- La4SnSe3(100) surface in I4/mmm, tetragonal, 6.1 Å film: PET-MAD-S 1.6 (machine-learned potential) surface energy 0.6 J/m2